First-principles data

Task: estimate the r2SCAN result for a N interstitial (N_i) in cubic BAs (charge state +1) (remark: rough, as an atom is too loosely held to be harmonic).
Answer: stretching force constant between N and B (the nearest B) 34.9 eV/Å² and stretching force constant between N and As (the 2 nearest As) 11.2 eV/Å²